Simulation summary

At the BLYP level, the Ag-Au-In compound AgAu4In [C2] (remark: doubtful: it includes the strain energy of another functional's geometry) shows a mixing energy relative to Ag5In and Au5In in the R32 structure of -33.29 meV atom⁻¹.